[r2SCAN+rVV10] YPt2Sn in P63/mmc: bulk modulus K = 147 GPa
[DFT-r2SCAN] Mg2InSbO6 in R3: bulk modulus K = 167 GPa
[DFT-r2SCAN] TbCu2In in Fm-3m: bulk modulus K = 96 GPa
[r2SCAN+rVV10] Pt2InTe3 in P-3m1: bulk modulus K = 56 GPa
[DFT-r2SCAN] LaSnBi in Cmcm: bulk modulus K = 54 GPa
[DFT-r2SCAN] Nb5W2 in I4/mmm: bulk modulus K = 207 GPa
[r2SCAN+D4] (HNO3)(XeF2) in Pnma: bulk modulus K = 12 GPa
[DFT-r2SCAN] AgTaO3 in R-3c: bulk modulus K = 182 GPa
[DFT-PBEsol] Y2AlGe3 in Pnma: bulk modulus K = 80 GPa
[DFT-PBEsol] Ni4B3 in Pnma: bulk modulus K = 283 GPa
[r2SCAN+rVV10] SbAsSe3 in Pnma: bulk modulus K = 32 GPa
[DFT-r2SCAN] ordered ZnSn0.5Si0.5As2 in I-4: bulk modulus K = 69 GPa
[r2SCAN+rVV10] LiRuSn4 in I4/mcm: bulk modulus K = 83 GPa
[DFT-r2SCAN] ZnAlSbS in R3m: bulk modulus K = 58 GPa
[DFT-r2SCAN] perovskite YVO3 in Pnma: bulk modulus K = 199 GPa
[DFT-r2SCAN] Na2VO3 in C2/m: bulk modulus K = 100 GPa